ordered In0.75Ga0.25Sb [P-43m, #215] by r2SCAN+rVV10 => lattice thermal conductivity in its best direction at 300 K by the Boltzmann equation in r2SCAN 11.78 W/(m K), rise in the lattice thermal conductivity in r2SCAN with dispersion forces at 300 K with one isotope of each element 0.5 %